DFT results

Task: estimate the SOGGA result for NbCuCo4 (space group No. 216).
Answer: N(E) within ~0.2 eV of E_F 1.348 states/eV per atom, electron spin polarization in an energy window around E_F -54.22 % and maximum spin magnetic moment on a single atom 0.773 μB